| compound | space group | functional | average DOS within approximately ±0.2 eV of the Fermi level [states/eV per atom] |
|---|---|---|---|
| Ir7Ag | P4/mmm, No. 123 | HSE | 0.703 |